C₁₆H₁₄Cu₂I₂N₄S₂ [P2₁/c, no. 14]; HSE; theoretical bandgap energy 2.52 eV